First-principles data

HSE run on Lu2MoO6 (space group I-42m), Y on the Lu site, 1 out of 8 finished: lattice parameter a = 4.027 Å, unit-cell edge length c = 15.15 Å, mean distance between the dopant and its 6 nearest neighbours = 2.274 Å, relative change in volume per atom = 0.513 %
HISS run on ordered CdS0.4Se0.6 (space group R3m), (11-20) facet, 4.2 Å thick finished: electron affinity = 3.48 eV
HISS run on Fe3N2 (space group Pnma), (001) surface, 16.5 Å film (remark: doubtful: this k-mesh is coarse for a metal) finished: vacuum work function = 4.33 eV
GGA-PBEsol run on L12 TiPt3 (space group Pm-3m), Ru on the Ti site, 1 out of 8 (remark: doubtful) finished: density of states N(E) averaged over approximately EF ± 0.4 eV = 0.649 states/eV per atom
r²SCAN run on L10 NiCu, Pd on the Ni site, 1 out of 16 finished: lattice parameter a = 2.485 Å, unit-cell edge length c = 3.583 Å, mean distance between the dopant and its 12 nearest neighbours = 2.553 Å, relative change in volume per atom = 1.500 %
PET-OMAD-S (machine-learned potential) run on Ti4WGe3 (space group I4/mcm) finished: bulk modulus K = 152 GPa
PET-OMat-S (machine-learned potential) run on ordered CoAl0.75Ga1.25 (space group P-43m) finished: speed of sound (shear waves, polycrystal) = 2.449 km/s, Debye temperature from elastic constants = 331.6 K
r²SCAN+D3(BJ)-ATM+SOC run on La6GaSb2 (space group P-62m) finished: density of states N(E) averaged over approximately EF ± 0.2 eV = 1.172 states/eV per atom
HISS run on Ti4RhAg (space group P4/mmm), (110) surface, 4.2 Å film finished: density of states N(E) averaged over approximately EF ± 0.2 eV = 0.953 states/eV per atom
TM run on scheelite-type BaMoO4 (space group I41/a), Pb on the Mo site, 1 out of 4 (remark: doubtful: it includes the strain energy of another functional's geometry) finished: substitution energy = 9.33 eV
LDA run on MgPb4S2Se3 (space group R3m), (11-20) facet, 8.3 Å thick (remark: doubtful: it includes the strain energy of another functional's geometry) finished: surface energy γ = 0.47 J/m2
HSE12 run on Pb4CdSTe4 (space group R-3m) finished: calculated minimum direct energy gap = 1.231 eV, orientationally averaged effective hole mass (harmonic average) = 0.251 m0